r²SCAN molecular dynamics gives one impact of a neutral 15 eV Ar atom on reconstructed F-terminated amorphous Al₂O₃ (incident along the normal, aimed at a point 0.1 Å from the highest Al atom, on a line that passes 0.84 Å from F 1.3 Å above the top and 0.10 Å from Al at the top, slab at 0 K, depths below the host's highest atom, negative above it) (remark: one trajectory, not a mean; a learned potential made the glass) a ΔE_pot(t = 1.3 fs) of -0.02 eV, a ΔE_pot(t = 8.9 fs) of 0.11 eV, a ΔE_pot(t = 16.7 fs) of 1.42 eV, a ΔE_pot(t = 23.5 fs) of 4.20 eV, a ΔE_pot(t = 25.5 fs) of 4.26 eV and a ΔE_pot(t = 37.2 fs) of 1.90 eV.

DD-PBE0 on HSE06 geometries predicts that a substitutional Ni impurity at the Si site in sinoite (N₂OSi₂) (charge -1, spin 3/2, about C1 symmetry, nucleus: Si with 1 O at 1.63 Å and 3 N at 1.68 to 1.73 Å, 3.0 Å from the atom with the most spin) has a Voronoi spin population of the atom of 0.007 electrons.

LDA gives the polar Pca2₁ phase of ZrO₂ with 6.25 cat.% Sc and Cl on 3.12% of anion sites (stress-free, one quasi-random Zr30Sc2O62Cl2 cell, uniform polarization reversal with the polar and spacer layers swapping roles) (remark: the same calculation in r2SCAN+rVV10 missed its lab check; real films switch at far lower fields) an intrinsic Ec from the steepest slope of the path (forward) of 11.7 MV/cm and an intrinsic coercive field from the maximum slope of the switching path, backward of 2.8 MV/cm.

ωB97M-V with measured sublimation enthalpies gives the reaction Cu(hfac)(cod)(g) + Al(CH3)3(g) → Cu(s) + Al(hfac)(CH3)2(g) + cod(g) + CH3(g) (cod: 1,5-cyclooctadiene, hfac: hexafluoroacetylacetonate) (remark: this method missed its lab check) a ΔH(298 K) of reaction of -0.28 eV.

B3LYP-D4/C-PCM gives the first transition state in the aqueous cleavage of the Hf-N bond of Hf(OH)₃-NHHf(OH)₃ (a cluster model of the oxidised surface of a nitride of Hf) by H₃PO₄ (3 further explicit waters, etchant at 1 mol/L, a path on which the metal first binds the new group; at this point: Hf-O forms) a magnitude of the unstable-mode frequency of 60 cm⁻¹.

r2SCAN gives an O atom (bonded to 3 Ga; 3.05 Å from the defect) at an O vacancy (charge +2; the missing O was bonded to 3 Ga; nearest metals Ga at 1.6 Å, Ga at 2.3 Å, Ga at 3.0 Å, Ga at 3.2 Å and Ga at 3.3 Å) in amorphous mixed oxide of indium, gallium and zinc in the atomic proportions 1:4:1 (remark: not checked against measurements; a learned potential made the glass; includes a lasting rearrangement of the glass; without the cell's charged background, about 0.2 eV higher per unit of positive charge; with the core hole its sign may differ) an initial-state O 1s binding energy relative to the average for oxygen in the defect-free film of -0.13 eV and an initial-state O 1s core-level binding energy shift relative to the same atom in the defect-free structure of -0.07 eV.

LAK on r²SCAN geometries gives InAlP₂ (P-4m2) with a substitutional Ge concentration of 3.4×10²⁰/cm³ (3.12% of Al lattice sites) (ordered alloy, periodic array of neutral dopants, at the undoped r2SCAN lattice, no spin-orbit coupling) (remark: not checked against measurements) a calculated mean energy of the minority-spin Ge s level in the gap (above the valence band edge) of 2.23 eV, a calculated bottom of the minority-spin Ge s level in the gap (above the valence band edge) of 2.01 eV, a calculated top of the minority-spin Ge s level in the gap (above the valence band edge) of 2.30 eV, a filling of the minority-spin Ge s level in the gap of 1 % and a share on Ge of the minority-spin Ge s level in the gap of 28 %.

binary-encounter-Bethe (BEB) theory on G0W0 levels//ωB97X-D3(BJ) predicts that gaseous ScCl2 (name: scandium dichloride) (remark: not checked against measurements) has a Maxwellian electron-impact ionization rate coefficient at Te = 2 eV of 4.5e-16 m³/s, a Maxwellian electron-impact ionization rate coefficient at Te = 3 eV of 3.3e-15 m³/s, a Maxwellian electron-impact ionization rate coefficient at Te = 5 eV of 1.9e-14 m³/s and a Maxwellian electron-impact ionization rate coefficient at Te = 10 eV of 9.1e-14 m³/s.

r²SCAN+rVV10 gives Na-doped KTaO₃ perovskite (2 Na replacing K per 8 f.u.) (one quasi-random cell, stress-free, space group P4/mmm, pseudocubic axes a ≤ b ≤ c) (remark: not checked against measurements; its symmetry isn't settled) an a of 3.971 Å, a b lattice parameter of 3.971 Å, a length of lattice vector c of 3.971 Å, a cell volume per formula unit of 62.61 Å3 and a mean metal–anion–metal bridging angle between octahedra of 179.3 deg.

r²SCAN on HSE06 geometries gives the complex formed by a substitutional Ga impurity at the Sn site and a substitutional Ga impurity at the Sn site in rutile O₂Sn (P4₂/mnm) (charge -1, spin 1/2, about Cs symmetry, nucleus: Ga with 6 O at 1.92 to 2.17 Å, part of the defect, 2.17 Å from the atom with the most spin) (remark: the isotropic part lacks core polarization; in a test radical the isotropic part was over 25% off the all-electron value) a ⁶⁹Ga isotropic hyperfine coupling of -35.5 MHz and an axial hyperfine coupling constant b of ⁶⁹Ga (with A∥ = a + 2b) of -0.53 MHz.

r2SCAN gives the vanadium nitride VN (Fm3̄m) (in tension along [100], other stresses relaxed) (remark: in r2SCAN the structure is unstable, or nearly so, even before it's strained; run without spin, though a magnetic state lies lower at the highest stress) a volumetric strain at a tensile strain of 1% of 0.6 %, a volumetric strain at a tensile strain of 2.5% of 1.5 %, a volumetric strain at a tensile strain of 5% of 3.0 %, a volumetric strain at a tensile strain of 7.5% of 4.6 %, a volumetric strain at a tensile strain of 10% of 6.1 % and a volumetric strain at a tensile strain of 12.5% of 7.7 %.

LDA on PBEsol geometries predicts that randomly distributed Zn_Al substitutional defects in Al (Fm3̄m) (25.0 per 100 lattice sites) has a density of states at the Fermi level of 0.38 states/(eV atom).

optB88-vdW//rev-vdW-DF2 predicts that Al(CH₃CH(CH₂)CH₃)2* + CuI* → Al(CH₃CH(CH₂)CH₃)2I* + Cu* on η2-CuAl(001) (axis convention b < c < a), Al/Cu termination (remark: the same calculation in rev-vdW-DF2 missed its lab check) has an Ea relative to separately adsorbed reactants of 0.49 eV.

r²SCAN+rVV10 predicts that the band of the antisymmetric Mo-Cl stretch of Cl bonded to Ir and Mo (one mode per cell) at the reacting site after the step MoOCl4 → MoOCl3* + Cl* on bare Ir(111) surface (1.0 nm² cell) (remark: the product may have lower forms) has an average bond length for the stretching mode of 2.392 Å, a bond-projected interatomic force constant in Cartesian coordinates of 6.4 eV/Å² and a weight of the assigned motion in the band of 78 %.

r2SCAN predicts that a Si dangling bond (backed by two C and one N) with added Cl near the interface of nitrided SiO2 on 4H-SiC(11-20) (0.7 Å into the 4H-SiC from interface 1) (remark: one site in one model; the site was built around H, so may be tight; a lower structure may be missing; includes a wider rearrangement of the stack; not checked against measurements) has an energy gain on capture of a free Cl atom (positive if bound) without change of the charge state 0 of 4.66 eV, a binding energy relative to an isolated Cl atom (positive if bound) with the Fermi level at the 4H-SiC valence band maximum of 3.75 eV, a Cl binding energy relative to the gas-phase atom (positive when bound, EF midway between the VBM and CBM of 4H-SiC) of 4.66 eV and an E_bind(Cl) (isolated-atom reference, exothermic positive, EF = E_CBM of 4H-SiC) of 4.43 eV.

r²SCAN+rVV10 with HSE06 band edges predicts that a substitutional Re impurity at the As site in As₂Se₃ (C2/m) (on the 4i site with 6 Se neighbours at a mean 2.68 Å, with the pure elements as reservoirs) (remark: not checked against measurements) has a defect formation energy at mid-gap of 0.30 eV and a most stable charge state with the Fermi level at midgap of 1 e.